DFT results

YTh3 (Pm-3m)
functional: PET-MAD-S 1.6 (machine-learned potential)
incompressibility: 40 GPa

Hf3W3C5 (Cm)
functional: PBEsol
density of states within about 0.4 eV of the Fermi energy: 0.353 states/eV per atom